At the rev-vdW-DF2 level, a neutral Si interstitial in GeSi2 [I-4m2] (30-atom cell, Si-rich) (remark: doubtful: it includes the strain energy of another functional's geometry) shows a defect formation enthalpy ΔHf of 3.78 eV.
At the PET-OMAD-S+D3(BJ) (machine-learned potential) level, a sheet of 2H β-gallium monoselenide (1 layer thick) shows a heat of formation of -0.43 eV per atom.
According to PET-OMAD-S (machine-learned potential), GaAlN2 [Pmn21] has a bulk elastic modulus of 189 GPa.
At the PBE+D4 level, a strontium monosilicide(100) slab [Cmcm] (4.7 Å thin film) (remark: doubtful: it includes the strain energy of another functional's geometry) shows a surface formation energy of 0.93 J/m2.
At the LDA level, a neutral N vacancy (next to 1 Mg) in Sr4MgZnN4 [Cmmm] (30-atom cell, from the pure elements) (remark: doubtful: it includes the strain energy of another functional's geometry) shows a defect formation enthalpy ΔHf of 2.02 eV.
At the MACE-MPA-0 (machine-learned potential) level, a sheet of HfO3Sn [R-3] (1 layer thick) (remark: doubtful: it includes the strain energy of another functional's geometry) shows a heat of formation of -2.71 eV per atom.
At the revPBE level, a B1 yttrium monoantimonide(001) slab (12.4 Å thin film) shows a work function of 4.00 eV.
At the PBE level, the (010) surface of InGaAlP3 [Imm2] (8.0 Å film) shows a ⟨dNN⟩ of 2.395 Å, a distance between the top and bottom atomic planes of the slab of 6.548 Å and a shortest interatomic distance of 2.341 Å.